Computed values

Crystal  Symmetry  System  Functional  Remark  Electron affinity [eV]
LaVO3  -  (100) film, about 8 Å thick, with S for the outermost O  DFT-r2SCAN  -  5.28
Cs2PtF4Cl2  I4/mmm  (100) surface, 13.9 Å film  DFT-r2SCAN  -  4.85
monoclinic germanium ditelluride (001) surface  C2/c  20.1 Å film  DFT-HSE06  doubtful: this k-mesh is coarse for a metal  4.87
monoclinic Zn5SeTe4 (010) surface  Cm  6.4 Å film  DFT-PBEsol  -  3.79
rhombohedral lead hafnium oxide (11-20) surface  R-3  8.5 Å film  HSE12s  -  2.42
wurtzite-derived Mg2SbN3 (110) surface  Cmc2_1  10.2 Å film  DFT-HSE06  -  3.79
Bi3AsS3  P21/m  (010) surface, 4.1 Å film  HISS  -  4.17
Sr2AsI  -  (11-20) thin film, about 9 Å thick (on the ordered crystal's own axes)  BEEF-vdW  -  2.84
monoclinic titanium(II) chloride  C2/m  2D sheet, 2 layers  DFT (LDA)  -  4.57
HfNAt  -  P substituting for N in a sheet, 1 in 8  DFT-r2SCAN  doubtful  3.91
trigonal Ca2Au2PSb (11-20) surface  P3m1  6.7 Å film  HSE12s  doubtful: this k-mesh is coarse for a metal  3.06
BeZn3Se4  R3m  (11-20) surface, 5.8 Å film  DFT-r2SCAN  -  3.59